First-principles data

orthorhombic Sc2TaFe in No. 44
functional: r2SCAN+rVV10
mean atomic volume: 17.9 Å3/atom

HfIrIn5 in P4/mmm
functional: r2SCAN
mean atomic volume: 21.7 Å3/atom